DFT results

DFT (PBEsol) run on Ti6PdAu (space group Pm-3) finished: shear modulus = 65 GPa, Young's modulus = 170 GPa
r2SCAN meta-GGA run on Bi4Ti3O12 (space group Cc), (711) surface (remark: with the H2O split) finished: adsorption energy of H2O on a metal or metalloid ion = -1.79 eV, adsorption energy of H2O on a metal or metalloid ion less that of NH3 = -0.51 eV
r2SCAN meta-GGA run on Fe3Si (space group Pm-3n) finished: formation energy = -0.22 eV per atom [expt.: Fe3Si (Fm-3m): formation enthalpy = -93.8 kJ/mol (298 K)]
r2SCAN+U run on La23GdCu7MnO48 (space group Cm) finished: volume = 14.8 Å³ per atom
r2SCAN+rVV10 run on HfSnO4 (space group P21212) finished: shear modulus = 79 GPa, Young's modulus = 209 GPa
HSE06 hybrid DFT run on NaSn2O3(OH)3 (space group Cm) finished: calculated least direct gap = 4.55 eV
r2SCAN+rVV10 run on RbKPbSnBr2Cl4 (space group P-1) finished: bulk modulus = 19 GPa
r2SCAN meta-GGA run on Fe2Pd7 (space group Fmmm), (133) surface finished: surface energy = 1.60 J/m²